Calculated properties

r²SCAN+rVV10 gives NbRu3 (I4/mmm) (-3.6% uniaxial strain along [001]) a volume per atom of 14.4 Å³/atom.